formula  symmetry  case  functional  remark  result
HfO2  Pca21  C on O's site, charge +1, spin 1/2, on the O site with 4 Hf at a mean 2.18 Å, about C1 symmetry, nucleus: O with 3 Hf at 2.04 to 2.15 Å, 2.72 Å from the atom with the most spin  PBEsol on HSE06 geometries  the electron may be partly the host's own  Fermi contact hyperfine coupling a_iso of ¹⁷O -7.56 MHz; electron–nuclear dipolar coupling constant T for ¹⁷O (A∥ = A_iso + 2T) -5.72 MHz; CQ(¹⁷O) 1.28 MHz; spin density integrated over the atom's Voronoi cell 0.041 electrons
corundum (Al2O3)  -  O–O complex (O_{i}–O_{i}), charge +2, spin 1, about C1 symmetry, nucleus: O with 1 O at 1.38 Å and 2 Al at 1.83 to 1.87 Å, 3.19 Å from the atom with the most spin  DD-PBE0 on HSE06 geometries  -  Fermi contact hyperfine coupling a_iso of ¹⁷O -1.11 MHz; electron–nuclear dipolar coupling constant T for ¹⁷O (A∥ = A_iso + 2T) -6.41 MHz; CQ(¹⁷O) -19.1 MHz; spin density integrated over the atom's Voronoi cell 0.040 electrons
alpha-quartz SiO2  -  vanadium-on-Si substitution, charge 0, spin 1/2, about C2 symmetry, nucleus: O with 1 Si at 1.62 Å and 1 V at 1.76 Å, 1.76 Å from the atom with the most spin, mean of 2 alike  r2SCAN on HSE06 geometries  in a test radical the isotropic part was over 25% off the all-electron value  Fermi contact hyperfine coupling a_iso of ¹⁷O 0.76 MHz; electron–nuclear dipolar coupling constant T for ¹⁷O (A∥ = A_iso + 2T) -5.79 MHz
monoclinic Ga2O3  -  Si–O complex (Si_{Ga}–O_{i}), charge 0, spin 1/2, on the Ga site with 4 O at a mean 1.84 Å, about C1 symmetry, nucleus: O with 1 Si at 1.76 Å, 2 Ga at 1.92 to 2.02 Å and 1 O at 2.01 Å, 2.01 Å from the atom with the most spin  HSE  this charge is never the stable one  Fermi contact hyperfine coupling a_iso of ¹⁷O -58.5 MHz; electron–nuclear dipolar coupling constant T for ¹⁷O (A∥ = A_iso + 2T) -44.4 MHz; spin density integrated over the atom's Voronoi cell 0.245 electrons; Ns↑ − Ns↓ in the atom's PAW sphere 0.009 electrons; site-projected net spin of p character (PAW sphere) 0.219 electrons